With PBEsol+D3(BJ), we obtain for ZnCdMg2Se4 (space group Cm, No. 8) (remark: doubtful: it includes the strain energy of another functional's geometry) a heat of formation of -0.83 eV per atom.
Calculations on InAl4As4Sb (space group R3m) with DFT-PBEsol yield a volume of 25.1 Å³ per atom.
Calculations on RbHS (rubidium hydrosulfide) (space group Cmcm, No. 63) ((001) plane strained biaxially by +2%, remaining dimensions unchanged) with DFT-HSE06 yield a calculated min. direct gap of 4.137 eV.
With DFT-HSE06, we obtain for ZnLuLi (space group P-62m, No. 189) a heat of formation of -0.16 eV per atom.